Formula & Symmetry & Method & Result \\
\hline
D024 TiPt$_{3}$ & - & DFT-r2SCAN & current spin polarization P (majority minus minority) 0.0 %; minimum directional plasma frequency 1.37 eV; intraband plasma frequency maximised over crystal directions 1.84 eV; resistivity–mean free path product 72.1 10⁻¹⁶ Ω m²; ρλ along the best axis 50.1 10⁻¹⁶ Ω m²; product of bulk resistivity and mean free path along the least favourable axis 92.3 10⁻¹⁶ Ω m² \\
Ca2PdH5 & Cmmm & r²SCAN+rVV10 & current spin polarization P (majority minus minority) 0.0 %; rms Fermi velocity 4.69 10⁵ m/s; minimum directional plasma frequency 1.17 eV; resistivity–mean free path product 64.7 10⁻¹⁶ Ω m²; ρλ along the best axis 48.6 10⁻¹⁶ Ω m²; product of bulk resistivity and mean free path along the least favourable axis 141.4 10⁻¹⁶ Ω m² \\
rhombohedral LiLaI$_{2}$ & R-3m & r²SCAN+rVV10 & current spin polarization P (majority minus minority) 0.0 %; rms Fermi velocity 4.85 10⁵ m/s; minimum directional plasma frequency 0.68 eV; resistivity–mean free path product 42.7 10⁻¹⁶ Ω m²; ρλ along the best axis 29.4 10⁻¹⁶ Ω m²; product of bulk resistivity and mean free path along the least favourable axis 463.6 10⁻¹⁶ Ω m² \\
tetragonal LaRu$_{2}$Si$_{2}$ & I4/mmm & DFT-r2SCAN & current spin polarization P (majority minus minority) 0.0 % \\
tetragonal ScZn$_{12}$ & I4/mmm & r²SCAN+rVV10 & current spin polarization P (majority minus minority) 0.0 %; rms Fermi velocity 10.16 10⁵ m/s; minimum directional plasma frequency 5.08 eV; resistivity–mean free path product 15.5 10⁻¹⁶ Ω m²; ρλ along the best axis 10.9 10⁻¹⁶ Ω m²; product of bulk resistivity and mean free path along the least favourable axis 19.8 10⁻¹⁶ Ω m² \\
Lu2Rh2Pb & Cmmm & DFT-PBEsol & current spin polarization P (majority minus minority) 0.0 %; plasma frequency spread Δω$_{p}$ (max − min) 0.84 eV \\
hexagonal La$_{2}$CCl & P6$_{3}$/mmc & DFT-r2SCAN & current spin polarization P (majority minus minority) 0.0 %; minimum directional plasma frequency 0.90 eV; intraband plasma frequency maximised over crystal directions 4.01 eV; resistivity–mean free path product 22.4 10⁻¹⁶ Ω m²; ρλ along the best axis 15.4 10⁻¹⁶ Ω m²; product of bulk resistivity and mean free path along the least favourable axis 255.6 10⁻¹⁶ Ω m² \\
Pr4Pt16B3 & Pmm2 & r²SCAN+rVV10 & current spin polarization P (majority minus minority) 0.0 %; rms Fermi velocity 3.85 10⁵ m/s; minimum directional plasma frequency 2.94 eV; resistivity–mean free path product 21.3 10⁻¹⁶ Ω m²; ρλ along the best axis 17.6 10⁻¹⁶ Ω m²; product of bulk resistivity and mean free path along the least favourable axis 24.0 10⁻¹⁶ Ω m² \\